Simulation summary

LAK on r2SCAN geometries predicts that an O atom (bonded to 2 Ga and 1 Zn; 3.29 Å from the defect) at an O vacancy holding two H (charge +2; as one H on metal and a hydroxyl; the missing O was bonded to 1 Ga and 2 Zn; nearest metals Ga at 1.8 Å, Zn at 2.5 Å, Zn at 2.8 Å, In at 3.1 Å and Ga at 3.7 Å) in amorphous InGaZnO4 of low density (4.75 g/cm³) (remark: such values missed their lab check; a learned potential made the glass) has a ¹⁷O C_Q of 3.88 MHz.